First-principles data

DFT-HSE06 gives cubic AlCuPdIr [F-43m, #216] a D(E) averaged from about 0.2 eV below to about 0.2 eV above E_F of 0.271 states/eV per atom, an average v_F of 7.392 10⁵ m/s, a Hill-averaged shear modulus G_H of 83.56 GPa, a VRH Young's modulus of 221.0 GPa, a C11 of 276.4 GPa and a C12 of 173.4 GPa.

DFT (LDA) gives hexagonal AgYAs [P-6m2, #187] a D(E) averaged from about 0.2 eV below to about 0.2 eV above E_F of 0.539 states/eV per atom and an average v_F of 4.555 10⁵ m/s.

MS-B86bl predicts that tetragonal Fe3MoSi2 [P4/mmm, #123] (under uniaxial strain of +1.6% in the [001] direction, other dimensions fixed) has a D(E) averaged from about 0.2 eV below to about 0.2 eV above E_F of 0.443 states/eV per atom, a strain energy per atom of 3.936 meV atom⁻¹ and an axial stress under uniaxial loading (tensile positive) of 7.106 GPa.

DFT-PBEsol gives hexagonal AuAgNa2Te2 [P-6m2, #187] a D(E) averaged from about 0.2 eV below to about 0.2 eV above E_F of 0.028 states/eV per atom, a Hill-averaged shear modulus G_H of 12.51 GPa, a VRH Young's modulus of 33.38 GPa, a C11 of 98.18 GPa, a C12 of 66.43 GPa and a C13 of 13.61 GPa.